Relaxed structures from a DFT study of Ni on Al's site in GaAlAs2 (P-4m2)

They can include metastable forms and reference structures, such as a clean host or a free molecule. Learned potentials proposed many of the starting structures, and made any amorphous part.

A periodic cell (Al11As24Ga12Ni, charge -1, atomic moments summing to 1.6 μB), relaxed in r2SCAN with forces of up to 0.14 eV/Å left:
48
Lattice="-4.0142 -8.0284 -5.6691 4.0142 -8.0284 5.6691 -8.0284 4.0142 5.6691" pbc="T T T"
Ga -4.032 -7.996 -5.632
Al -2.001 -9.994 -2.823
Al -6.056 -6.011 -2.843
As -1.996 -7.906 -1.516
As -2.005 -4.141 -1.515
As -2.008 -12.032 -1.422
As -6.026 -8.025 -1.433
As -6.029 -4.006 -1.413
Ga -3.972 -8.014 -0.053
Ga -0.013 -12.07 0.045
Ga -8.02 -8.022 0.007
Ga -0.038 -8.023 -0.04
Ga -3.968 -4.033 -0.045
Ga -0.041 -4.024 -0.046
Ga -8.02 -3.973 0.053
As -4.015 -10.02 1.404
As -0.009 -10.025 1.418
As -8.017 -6.02 1.435
As -4.015 -6.03 1.416
As -0.003 -6.022 1.412
As -3.983 -2.019 1.397
As 0.012 -2.017 1.408
As -0.006 -14.049 1.5
As -8.035 -2.008 1.529
Ni -10.052 -2.006 2.725
Al -6.011 -10.028 2.849
Al -2.013 -10.037 2.834
Al -2.009 -6.025 2.828
Al 1.997 -6.018 2.83
Al -5.98 -2.011 2.821
Al -1.99 -2.001 2.823
Al 1.993 -10.076 2.852
Al -6.009 -6.03 2.852
As 2 -8.033 4.245
As -2.012 -4.013 4.238
As -6.011 -0.004 4.25
As -6.021 -12.027 4.277
As -6.02 -8.034 4.279
As -2.021 -8.031 4.251
As -6.011 -4.014 4.25
Ga -4.01 -8.067 5.726
Ga -0.007 -8.027 5.669
Ga -4.013 -4.019 5.681
Ga -0.006 -4.009 5.666
As -4.021 -6.021 7.11
As -0.036 -6.016 7.091
As -4.009 -2.006 7.101
Al -2.022 -6.01 8.533

A periodic cell (Al11As24Ga12Ni, charge +1), relaxed in r2SCAN:
48
Lattice="-4.0142 -8.0284 -5.6691 4.0142 -8.0284 5.6691 -8.0284 4.0142 5.6691" pbc="T T T"
Ga -4.012 -8.008 -5.62
Al -6.111 -6.004 -2.819
As -1.997 -7.895 -1.572
As -2.022 -4.166 -1.567
As -6.035 -8.035 -1.451
As -2.003 -12.035 -1.4
As -6.063 -3.981 -1.398
Ga -3.995 -7.993 -0.081
Ga -4 -4.063 -0.07
Ga 0.002 -12.049 0.048
Ga -8.007 -8.05 0.009
Ga -8.049 -3.99 0.077
As -4.012 -10.006 1.377
As -0.041 -10.007 1.41
As -7.996 -6.037 1.435
As -4.016 -6.037 1.405
As -0.017 -6.029 1.42
As -3.959 -2.033 1.365
As 0 -2.041 1.382
As -0.002 -14.038 1.6
As -8.027 -2.004 1.62
Ni -10.037 -2.008 2.696
Al -5.998 -10.014 2.843
Al -2.041 -10.011 2.836
Al 1.98 -10.028 2.806
Al -10.025 -6.02 2.784
Al -2.024 -6.03 2.837
Al -5.917 -2.033 2.83
Al -1.989 -2.022 2.81
Al -5.999 -6.037 2.861
As -2.006 -4.017 4.235
As -5.984 -0.012 4.243
As -6.017 -12.005 4.296
As -6.011 -8.043 4.306
As -2.039 -8.033 4.284
As 1.998 -8.02 4.285
As -5.985 -4.026 4.257
Ga -8.045 -3.976 5.591
Ga -8.043 -0.056 5.577
Ga -0.019 -8.018 5.678
Ga -3.99 -4.011 5.679
Ga -0.012 -4.005 5.661
Ga -4.027 -8.034 5.756
As -4.013 -6.003 7.134
As -0.05 -6.004 7.094
As -4 -2.015 7.114
Al -6.026 -2.004 8.485
Al -2.017 -6.002 8.55

A periodic cell (Al11As24Ga12Ni, charge +1, atomic moments summing to 1.5 μB), relaxed in r2SCAN:
48
Lattice="-4.0142 -8.0284 -5.6691 4.0142 -8.0284 5.6691 -8.0284 4.0142 5.6691" pbc="T T T"
Al -5.988 -6.014 -2.832
Ni -2.001 -6.017 -2.8
As -2.013 -7.95 -1.466
As -2.022 -4.092 -1.458
As -2 -12.036 -1.411
As -6.025 -8.024 -1.428
As -6.039 -4 -1.41
Ga -4.012 -8.016 -0.018
Ga -8.051 -4.002 0.009
Ga -4.02 -4.027 -0.017
As -4.001 -10.031 1.408
As -0.006 -10.039 1.419
As -8.029 -6.018 1.418
As -4.02 -6.024 1.428
As -0.007 -6.026 1.436
As -4.03 -2.01 1.417
As -0.023 -2.003 1.412
As 0.116 -14.042 1.508
As -8.144 -2.009 1.507
Al -6.01 -10.023 2.82
Al -2.008 -10.028 2.836
Al -10.04 -6.007 2.8
Al -6.027 -6.014 2.835
Al -2.018 -6.022 2.843
Al -6.053 -2.016 2.829
Al -2.024 -2.009 2.834
As -6.019 -12.034 4.238
As -6.018 -8.028 4.246
As -2.008 -4.015 4.249
As -6.022 0 4.244
As -2.017 -8.034 4.265
As 2.014 -8.034 4.267
As -6.022 -4.014 4.254
Ga -8.039 -4.001 5.647
Ga -8.037 -0.022 5.643
Ga -8.007 -12.024 5.673
Ga -8.01 -8.037 5.673
Ga -4.03 -8.047 5.68
Ga -0.001 -8.03 5.668
Ga -4.011 -4.01 5.664
Ga 0.003 -4.01 5.661
Ga -4.015 -0.006 5.657
As -3.997 -6.027 7.09
As 0.027 -6.017 7.09
As -4.009 -2.006 7.091
Al -6.011 -6.033 8.473
Al -1.987 -6.023 8.498
Al -6.016 -2.007 8.486

A periodic cell (Al11As24Ga12Ni, charge +3), relaxed in r2SCAN:
48
Lattice="-4.0142 -8.0284 -5.6691 4.0142 -8.0284 5.6691 -8.0284 4.0142 5.6691" pbc="T T T"
Al -5.982 -6.005 -2.78
Ni -1.993 -6.019 -2.751
As -2.002 -7.985 -1.525
As -2.05 -4.076 -1.504
As -1.986 -12.049 -1.387
As -6.022 -8.034 -1.435
As -6.053 -3.973 -1.39
Ga -4.004 -12.036 -0.007
Ga -4.025 -8.008 -0.035
Ga -11.994 -4.033 0.011
Ga -8.086 -4.04 0.005
Ga -4.043 -4.03 -0.011
As -3.994 -10.018 1.391
As -0.007 -10.016 1.447
As -8.031 -6.037 1.406
As -3.996 -6.029 1.411
As -0.013 -6.044 1.428
As -4.059 -2.009 1.416
As -0.042 -2.03 1.406
As 0.183 -14.023 1.53
As -8.216 -2.009 1.509
Al -6.012 -10.012 2.798
Al -2.025 -10.007 2.842
Al -10.048 -6.073 2.774
Al -6.021 -6.021 2.804
Al -2.013 -6.027 2.85
Al -2.043 -2.025 2.83
Al -6.069 -2.028 2.865
As -6.022 -12.017 4.228
As -6.012 -8.022 4.239
As -6.014 -4.039 4.249
As -2 -4.017 4.249
As -6.026 0.004 4.239
As -2.024 -8.031 4.295
As 2.019 -8.003 4.306
Ga -8.028 -4.006 5.625
Ga -8.031 -0.056 5.625
Ga -4.015 -0.029 5.648
Ga -7.98 -7.984 5.675
Ga -4.054 -7.994 5.679
Ga 0 -8.025 5.681
Ga -3.993 -4.012 5.659
As -3.99 -6.009 7.109
As 0.054 -6.007 7.09
As -4.014 -2.012 7.082
Al -6.003 -5.975 8.481
Al -1.966 -6.021 8.499
Al -6.011 -2.006 8.481

A periodic cell (Al11As24Ga12Ni, charge -3), relaxed in r2SCAN:
48
Lattice="-4.0142 -8.0284 -5.6691 4.0142 -8.0284 5.6691 -8.0284 4.0142 5.6691" pbc="T T T"
Al -5.945 -6.016 -2.887
Al -2.016 -9.971 -2.773
As -2.002 -7.891 -1.528
As -1.995 -4.147 -1.532
As -2.021 -12.04 -1.436
As -6.008 -8.007 -1.413
As -5.992 -4.03 -1.427
Ga -3.919 -3.998 -0.053
Ga -0.023 -12.137 0.049
Ga -0.086 -8.062 -0.041
Ga -8.032 -8.002 -0.002
Ga -3.923 -8.044 -0.04
Ga -0.089 -3.974 -0.03
Ga -7.986 -3.932 0.048
Ga -0.019 -15.98 0.055
As 0.008 -10.067 1.415
As -4.019 -10.049 1.434
As -8.04 -6.003 1.437
As -4.012 -6.019 1.405
As -0.003 -6.018 1.381
As -4.016 -1.994 1.426
As 0.009 -1.983 1.437
As 0.152 -14.057 1.522
As -8.16 -2.008 1.53
Al -1.986 -10.061 2.832
Al -6.014 -6.027 2.833
Al -1.999 -6.02 2.809
Al 1.976 -6.019 2.825
Ni -10.029 -2.008 2.832
Al -6.075 -1.989 2.785
Al -2.002 -1.972 2.833
Al 1.988 -10.097 2.886
Al -6.019 -10.046 2.861
As -2.007 -8.024 4.224
As 2.007 -8.032 4.224
As -6.044 -4.002 4.231
As -2.021 -4.007 4.237
As -6.019 -12.048 4.275
As -6.024 -8.03 4.258
As -6.042 0.004 4.25
Ga -3.998 -8.115 5.716
Ga 0.005 -8.025 5.657
Ga -4.043 -4.025 5.67
Ga -0.006 -4.024 5.672
As -4.033 -6.035 7.092
As -0.004 -6.028 7.102
As -4.017 -2.003 7.095
Al -2.024 -6.012 8.515

A periodic cell (Al11As24Ga12Ni, charge -2, atomic moments summing to 0.9 μB), relaxed in r2SCAN with forces of up to 0.12 eV/Å left:
48
Lattice="-4.0142 -8.0284 -5.6691 4.0142 -8.0284 5.6691 -8.0284 4.0142 5.6691" pbc="T T T"
Al -5.986 -6.022 -2.861
Al -2.014 -9.966 -2.795
As -2.009 -7.895 -1.477
As -2.005 -4.165 -1.502
As -2.02 -12.029 -1.433
As -6.015 -8.019 -1.409
As -6.006 -4.027 -1.414
Ga -0.017 -16.002 0.043
Ga -0.022 -12.114 0.033
Ga -0.064 -8.051 -0.018
Ga -8.032 -8.009 0.007
Ga -3.954 -8.039 -0.016
Ga -8.003 -3.953 0.039
Ga -3.947 -4.019 -0.031
Ga -0.065 -4.002 -0.029
As 0.005 -10.063 1.416
As -4.016 -10.048 1.433
As -8.032 -6.005 1.44
As -4.019 -6.025 1.429
As 0 -6.022 1.409
As -4.006 -2.011 1.423
As 0.003 -1.998 1.425
As 0.076 -14.049 1.5
As -8.102 -2 1.501
Al -1.991 -10.059 2.837
Al -2.002 -6.022 2.826
Al 1.986 -6.023 2.835
Ni -10.037 -2.03 2.789
Al -6.047 -2.003 2.8
Al -2.001 -1.988 2.839
Al 1.999 -10.115 2.862
Al -6.019 -10.046 2.856
Al -6.019 -6.026 2.853
As 2.014 -8.051 4.232
As -2.001 -8.032 4.232
As -6.04 -4.005 4.25
As -2.019 -4.012 4.247
As -6.023 -12.047 4.271
As -6.026 -8.037 4.26
As -6.031 -0.004 4.252
Ga -3.997 -8.096 5.694
Ga 0.009 -8.037 5.664
Ga -4.036 -4.021 5.679
Ga -0.006 -4.023 5.674
As -4.021 -6.039 7.091
As -0.007 -6.033 7.099
As -4.017 -2.005 7.102
Al -2.019 -6.021 8.518

A periodic cell (Al11As24Ga12Ni, atomic moments summing to 0.9 μB), relaxed in r2SCAN with forces of up to 0.14 eV/Å left:
48
Lattice="-4.0142 -8.0284 -5.6691 4.0142 -8.0284 5.6691 -8.0284 4.0142 5.6691" pbc="T T T"
Ga -4.022 -8.003 -5.644
Al -6.063 -6.018 -2.844
As -1.997 -7.874 -1.492
As -2.01 -4.178 -1.491
As -2.009 -12.025 -1.417
As -6.028 -8.027 -1.428
As -6.039 -4.009 -1.409
Ga -0.012 -12.072 0.033
Ga -8.019 -8.031 0.009
Ga -3.987 -8.007 -0.042
Ga -0.023 -8.015 -0.032
Ga -3.992 -4.052 -0.037
Ga -8.026 -3.977 0.048
As -4.01 -10.023 1.402
As -0.018 -10.036 1.416
As -8.012 -6.017 1.439
As -4.025 -6.033 1.434
As -0.004 -6.03 1.436
As -3.982 -2.025 1.397
As 0.003 -2.016 1.407
As 0.004 -14.047 1.523
As -8.054 -2.009 1.561
Ni -10.057 -2.01 2.733
Al 1.996 -10.094 2.819
Al -6.005 -10.029 2.844
Al -2.016 -10.038 2.836
Al -10.028 -5.971 2.82
Al -2.017 -6.029 2.842
Al -5.977 -2.023 2.821
Al -1.995 -2.009 2.828
Al -6.015 -6.032 2.868
As -2.012 -4.016 4.246
As -6.018 -12.03 4.278
As 2.003 -8.051 4.253
As -6.022 -8.045 4.284
As -2.023 -8.04 4.26
As -6.009 -4.016 4.263
As -6.003 -0.01 4.254
Ga -8.049 -0.035 5.626
Ga -4.015 -8.077 5.717
Ga -0.006 -8.035 5.666
Ga -4.01 -4.021 5.682
Ga -0.007 -4.011 5.665
As -4.013 -6.035 7.11
As -0.033 -6.021 7.089
As -4.005 -2.012 7.108
Al -2.016 -6.019 8.531
Al -6.024 -2.008 8.496

A periodic cell (Al11As24Ga12Ni, charge +2, atomic moments summing to 0.8 μB), relaxed in r2SCAN:
48
Lattice="-4.0142 -8.0284 -5.6691 4.0142 -8.0284 5.6691 -8.0284 4.0142 5.6691" pbc="T T T"
Al -6.028 -6.006 -2.816
Ni -2.002 -6.023 -2.797
As -6.029 -8.035 -1.45
As -2.007 -7.978 -1.526
As -2.024 -4.086 -1.512
As -1.994 -12.051 -1.395
As -6.057 -3.981 -1.398
Ga -4.022 -8.009 -0.051
Ga -12.024 -4.006 0.02
Ga -8.071 -4.016 0.034
Ga -4.029 -4.041 -0.037
As -4.002 -10.02 1.388
As -0.022 -10.016 1.426
As -8.017 -6.041 1.413
As -4.011 -6.035 1.405
As -0.017 -6.038 1.423
As -4.013 -2.017 1.396
As -0.02 -2.027 1.392
As 0.111 -14.03 1.555
As -8.134 -2.006 1.561
Al -6.006 -10.009 2.821
Al -2.031 -10.007 2.84
Al -10.038 -6.06 2.777
Al -6.016 -6.027 2.83
Al -2.023 -6.027 2.84
Al -6.01 -2.031 2.838
Al -2.014 -2.028 2.817
As -2.002 -4.02 4.242
As -6.006 -0.004 4.236
As -6.021 -12.01 4.26
As -6.003 -8.03 4.273
As -2.03 -8.03 4.288
As 2.001 -8.008 4.295
As -5.999 -4.032 4.251
Ga -8.032 -3.992 5.609
Ga -8.026 -0.05 5.61
Ga -8.002 -8.009 5.686
Ga -4.033 -8.013 5.721
Ga -0.015 -8.018 5.682
Ga -3.992 -4.008 5.664
Ga -0.001 -4.008 5.658
Ga -4.006 -0.028 5.653
As -3.999 -6.003 7.12
As 0.01 -6.004 7.096
As -4.005 -2.013 7.096
Al -6.025 -5.981 8.474
Al -1.988 -6.009 8.52
Al -6.019 -2.007 8.478

A periodic cell (Al23As48Ga24Ni, charge +1), relaxed in r2SCAN:
96
Lattice="8.0284 0 -11.3381 4.0142 12.0426 -5.6691 8.0284 4.0142 11.3381" pbc="T T T"
As 14.108 12.108 -12.909
As 10.028 8.031 -12.772
As 10.039 12.051 -12.781
Ga 12.031 8.025 -11.355
Ga 12.081 12.103 -11.425
Ga 8.034 4.027 -11.318
As 12.068 10.063 -9.979
As 12.025 6.004 -9.918
As 8.005 6.051 -9.934
As 8.024 10.053 -9.935
As 16.06 14.053 -9.937
As 8.174 2.06 -9.795
Al 10.046 10.051 -8.552
Al 6.056 2.035 -8.487
Al 10 6.037 -8.524
Al 14.047 10.03 -8.528
Al 14.053 14.041 -8.518
Ni 10.088 2.049 -8.45
As 9.922 3.96 -7.194
As 5.991 4.036 -7.09
As 6.011 8.035 -7.103
As 10.037 8.037 -7.117
As 14.044 8.02 -7.114
As 6.036 12.046 -7.094
As 10.056 12.037 -7.114
As 14.055 12.032 -7.11
Ga 7.986 4.045 -5.676
Ga 11.992 3.968 -5.747
Ga 8.023 8.017 -5.696
Ga 12.038 8.016 -5.694
Ga 8.051 12.009 -5.68
Ga 12.056 12.027 -5.685
Ga 16.053 12.04 -5.678
As 4.004 2.017 -4.264
As 8.037 2.022 -4.276
As 4.003 6.034 -4.252
As 12.016 5.992 -4.294
As 8.05 10.004 -4.264
As 12.056 10.016 -4.258
As 16.056 10.033 -4.259
As 12.015 14.036 -4.265
As 16.048 14.05 -4.257
As 8.013 6.025 -4.238
As 4.026 10.04 -4.243
Al 6.014 2.004 -2.853
Al 14.036 5.996 -2.857
Al 6.047 10.012 -2.854
Al 14.033 14.046 -2.851
Al 5.991 6.003 -2.821
Al 10.032 5.999 -2.846
Al 10.051 10.007 -2.848
Al 14.06 10.021 -2.837
Al 18.054 10.036 -2.84
Al 10.007 14.013 -2.838
Al 18.062 14.055 -2.85
As 1.99 4.005 -1.427
As 5.986 3.981 -1.393
As 10.036 4 -1.427
As 14.088 4.033 -1.385
As 6.02 8.013 -1.416
As 10.041 8.007 -1.431
As 14.047 8.001 -1.421
As 10.056 12.016 -1.433
As 14.045 12.041 -1.44
Ga 3.948 3.966 0.049
Ga 8.02 4 -0.011
Ga 12.052 4.015 -0.004
Ga 8.032 8.009 -0.011
Ga 12.039 8.024 -0.006
Ga 12.057 12.044 -0.002
Ga 8.046 12.05 -0.039
Ga 16.047 12.068 -0.024
Ga 0.073 0.038 0.063
As 8.038 6.008 1.412
As 12.075 6.025 1.415
As 8.015 10.034 1.388
As 12.032 10.038 1.408
As 12.042 14.06 1.406
As 3.896 1.901 1.485
Al 6.018 6.01 2.815
Al 10.05 6.021 2.825
Al 10.023 10.048 2.812
Al 14.028 10.047 2.821
Al 10.052 14.067 2.839
Al 14.048 14.058 2.823
As 5.996 3.996 4.217
As 10.027 4.012 4.229
As 10.018 8.037 4.225
As 10.028 12.05 4.235
Ga 8.016 4.015 5.646
Ga 12.037 4.03 5.648
Ga 8.017 8.028 5.654
Ga 12.01 8.044 5.666
Ga 12.033 12.055 5.659
As 8.015 6.02 7.071
Al 10.023 6.016 8.49

A periodic cell (Al23As48Ga24Ni, charge +2, atomic moments summing to 0.8 μB), relaxed in r2SCAN:
96
Lattice="8.0284 0 -11.3381 4.0142 12.0426 -5.6691 8.0284 4.0142 11.3381" pbc="T T T"
As 14.057 12.127 -12.854
As 10.027 8.023 -12.761
As 10.03 12.033 -12.772
Ga 12.031 8.04 -11.356
Ga 12.034 12.085 -11.377
Ga 8.054 4.026 -11.324
As 8.017 6.032 -9.926
As 12.043 6.019 -9.918
As 8.022 10.045 -9.928
As 12.06 10.052 -9.95
As 16.054 14.059 -9.923
As 8.146 2.013 -9.846
Al 6.049 2.014 -8.481
Ni 10.05 2.006 -8.503
Al 10.02 6.012 -8.527
Al 10.027 10.046 -8.53
Al 14.051 10.038 -8.521
Al 14.047 14.045 -8.501
As 9.999 3.911 -7.183
As 6.009 4.026 -7.099
As 6.012 8.028 -7.098
As 10.036 8.018 -7.106
As 14.049 8.033 -7.107
As 6.023 12.039 -7.104
As 10.043 12.041 -7.092
As 14.051 12.035 -7.102
Ga 8.006 4.011 -5.689
Ga 12.033 3.986 -5.709
Ga 8.019 8.027 -5.688
Ga 12.043 8.028 -5.689
Ga 8.015 12.03 -5.675
Ga 12.052 12.039 -5.675
Ga 16.048 12.038 -5.674
Ga 4.056 12.041 -5.647
As 4.012 2.013 -4.26
As 8.034 2.015 -4.26
As 4.005 6.021 -4.254
As 8.029 6.012 -4.261
As 12.025 6.012 -4.28
As 8.039 10.027 -4.256
As 12.054 10.027 -4.256
As 16.054 10.032 -4.259
As 12.013 14.048 -4.26
As 16.039 14.049 -4.26
As 4.006 10.031 -4.249
Al 14.051 6.005 -2.853
Al 6.022 10.041 -2.86
Al 6.005 2.01 -2.839
Al 6.001 6.021 -2.843
Al 10.036 6.01 -2.847
Al 10.048 10.015 -2.847
Al 14.063 10.027 -2.834
Al 18.051 10.043 -2.846
Al 10.008 14.043 -2.824
Al 14.032 14.043 -2.843
Al 18.046 14.042 -2.848
As 2 4.008 -1.435
As 6.004 4.003 -1.405
As 10.033 4.013 -1.425
As 14.065 4.026 -1.405
As 6.021 8.031 -1.421
As 10.039 8.015 -1.429
As 14.056 8.006 -1.414
As 10.037 12.028 -1.436
As 14.043 12.038 -1.429
Ga 3.967 4.018 0.015
Ga 8.024 4.013 -0.006
Ga 12.046 4.014 -0.007
Ga 8.032 8.022 -0.013
Ga 12.044 8.023 -0.007
Ga 12.047 12.043 -0.005
Ga 8.04 12.068 -0.027
Ga 16.045 12.061 -0.014
As 8.05 6.019 1.411
As 12.076 6.022 1.411
As 8.018 10.044 1.387
As 12.032 10.036 1.403
As 12.036 14.059 1.404
As 3.899 1.974 1.464
Al 6.037 6.031 2.819
Al 10.057 6.023 2.832
Al 10.029 10.047 2.814
Al 14.03 10.043 2.817
Al 10.054 14.049 2.839
Al 14.044 14.043 2.819
As 6.009 4.018 4.229
As 10.031 4.009 4.233
As 10.028 8.037 4.23
As 10.027 12.042 4.243
Ga 8.032 4.021 5.655
Ga 12.027 4.022 5.659
Ga 8.022 8.034 5.655
Ga 12.022 8.037 5.663
Ga 12.034 12.036 5.658
As 8.021 6.027 7.073
Al 10.026 6.017 8.487

A periodic cell (Al23As48Ga24Ni, charge -1, atomic moments summing to 1.6 μB), relaxed in r2SCAN:
96
Lattice="8.0284 0 -11.3381 4.0142 12.0426 -5.6691 8.0284 4.0142 11.3381" pbc="T T T"
Al 10.048 10.04 -14.165
Al 10.037 6.008 -14.144
As 10.035 12.048 -12.757
As 14.052 12.161 -12.846
As 10.037 8.029 -12.749
Ga 12.089 12.052 -11.386
Ga 8.012 0.043 -11.301
Ga 8.008 3.969 -11.302
Ga 8.03 8.018 -11.323
Ga 12.051 8.025 -11.331
Ga 8.034 12.04 -11.332
As 8.027 6.007 -9.91
As 12.036 6.013 -9.916
As 8.023 10.034 -9.905
As 12.047 10.046 -9.93
As 16.061 14.046 -9.932
As 8.01 2.006 -9.84
Ni 10.034 2.006 -8.632
Al 6.022 6.017 -8.497
Al 10.034 5.969 -8.486
Al 10.043 10.031 -8.507
Al 14.053 10.031 -8.518
Al 6.02 10.052 -8.478
As 10.031 3.895 -7.177
As 6.017 4.009 -7.088
As 6.021 8.03 -7.084
As 10.034 8.013 -7.1
As 14.046 8.028 -7.093
As 10.038 12.041 -7.092
As 14.059 12.04 -7.103
As 6.022 12.055 -7.054
Ga 4.016 4.018 -5.666
Ga 8.07 4.002 -5.714
Ga 11.994 3.996 -5.72
Ga 4.014 8.038 -5.658
Ga 8.034 8.033 -5.663
Ga 12.034 8.02 -5.672
Ga 12.051 12.046 -5.682
Ga 16.057 12.036 -5.667
Ga 8.045 12.083 -5.63
As 8.027 2.004 -4.265
As 8.03 6.01 -4.264
As 12.039 6.002 -4.268
As 12.043 10.037 -4.255
As 16.077 14.052 -4.253
As 4.012 2.008 -4.24
As 4.006 6.023 -4.238
As 4.021 10.046 -4.242
As 8.029 10.042 -4.246
As 16.062 10.029 -4.237
As 12.081 14.046 -4.25
Al 10.036 2.004 -2.857
Al 10.036 6.02 -2.851
Al 2.01 2.008 -2.811
Al 6.032 2.007 -2.839
Al 6.027 6.024 -2.84
Al 14.037 6.017 -2.84
Al 10.036 10.043 -2.838
Al 14.046 10.035 -2.833
Al 6.027 10.086 -2.815
Al 10.072 14.048 -2.847
Al 14.077 14.049 -2.835
As 2.005 4.004 -1.384
As 6.02 4.016 -1.424
As 10.033 4.011 -1.437
As 14.049 4.012 -1.425
As 6.022 8.042 -1.431
As 10.028 8.028 -1.433
As 14.043 8.027 -1.425
As 10.043 12.047 -1.419
As 14.053 12.043 -1.416
Ga 7.986 12.053 -0.05
Ga 4.028 3.971 0.039
Ga 8.029 4.007 -0.007
Ga 12.036 4.02 -0.012
Ga 8.021 8.027 -0.004
Ga 12.031 8.023 -0.008
Ga 12.04 12.038 0.006
As 8.009 6.016 1.417
As 12.004 6.021 1.42
As 8.028 10.046 1.402
As 12.042 10.027 1.425
As 12.049 14.052 1.428
As 4.033 2.005 1.5
Al 6.008 6.012 2.838
Al 10.01 6.02 2.834
Al 14.014 6.022 2.821
Al 10.027 10.038 2.828
Al 10.029 14.05 2.828
As 10.032 8.031 4.248
As 10.036 12.043 4.249
As 6.024 4.007 4.252
As 10.037 4.013 4.252
Ga 8.025 4.02 5.673
Ga 8.024 8.026 5.67
As 8.031 6.024 7.103

A periodic cell (Al23As48Ga24Ni, charge +1), relaxed in r2SCAN:
96
Lattice="8.0284 0 -11.3381 4.0142 12.0426 -5.6691 8.0284 4.0142 11.3381" pbc="T T T"
As 14.07 12.149 -12.86
As 10.029 8.034 -12.769
As 10.037 12.048 -12.773
Ga 12.038 8.027 -11.357
Ga 12.065 12.069 -11.386
Ga 8.043 4.019 -11.328
As 12.05 10.046 -9.95
As 8.013 6.035 -9.932
As 12.035 6.011 -9.929
As 8.023 10.043 -9.928
As 16.059 14.042 -9.926
As 8.147 2.05 -9.823
Al 6.052 2.026 -8.49
Ni 10.063 2.025 -8.503
Al 10.02 5.997 -8.526
Al 10.037 10.028 -8.531
Al 14.045 10.031 -8.522
Al 14.049 14.046 -8.514
As 9.968 3.92 -7.175
As 6.004 4.032 -7.09
As 6.013 8.037 -7.1
As 10.037 8.014 -7.104
As 14.043 8.019 -7.112
As 6.026 12.048 -7.095
As 10.039 12.034 -7.101
As 14.05 12.035 -7.107
Ga 8.011 4.015 -5.682
Ga 12.016 3.967 -5.722
Ga 8.024 8.02 -5.692
Ga 12.043 8.016 -5.684
Ga 8.034 12.025 -5.679
Ga 12.048 12.03 -5.684
Ga 16.05 12.037 -5.679
As 4.007 2.012 -4.262
As 8.029 2.01 -4.262
As 4.005 6.029 -4.255
As 8.025 6.024 -4.255
As 12.025 5.989 -4.287
As 8.039 10.024 -4.262
As 12.051 10.019 -4.259
As 16.055 10.027 -4.26
As 12.019 14.036 -4.267
As 16.046 14.045 -4.26
As 4.014 10.046 -4.248
Al 14.045 6.007 -2.855
Al 6.034 10.056 -2.854
Al 10.002 14.027 -2.852
Al 6.015 2.002 -2.848
Al 6.008 6.019 -2.844
Al 10.035 6.01 -2.848
Al 10.046 10.019 -2.847
Al 14.058 10.025 -2.839
Al 18.057 10.042 -2.843
Al 14.034 14.047 -2.849
Al 18.055 14.056 -2.846
As 2.002 4.012 -1.43
As 6.01 4.004 -1.42
As 10.038 4.008 -1.431
As 14.07 4.033 -1.4
As 6.024 8.044 -1.434
As 10.039 8.015 -1.434
As 14.051 8.007 -1.424
As 10.039 12.028 -1.437
As 14.042 12.039 -1.437
Ga 0.047 0.032 0.041
Ga 3.986 3.983 0.016
Ga 8.024 4.006 -0.011
Ga 12.047 4.015 -0.004
Ga 8.029 8.02 -0.014
Ga 12.042 8.021 -0.009
Ga 8.029 12.049 -0.033
Ga 12.045 12.038 -0.006
Ga 16.047 12.058 -0.017
As 8.037 6.013 1.408
As 12.071 6.02 1.414
As 8.017 10.034 1.394
As 12.036 10.031 1.408
As 12.039 14.051 1.406
As 3.9 1.957 1.466
Al 6.02 6.013 2.815
Al 10.048 6.025 2.824
Al 10.028 10.045 2.817
Al 14.038 10.044 2.825
Al 10.05 14.062 2.84
Al 14.044 14.055 2.825
As 6.007 3.998 4.217
As 10.029 4.013 4.228
As 10.021 8.034 4.231
As 10.029 12.046 4.238
Ga 8.021 4.012 5.651
Ga 12.035 4.021 5.656
Ga 8.015 8.026 5.654
Ga 12.021 8.039 5.661
Ga 12.035 12.053 5.659
As 8.021 6.015 7.071
Al 10.028 6.022 8.491
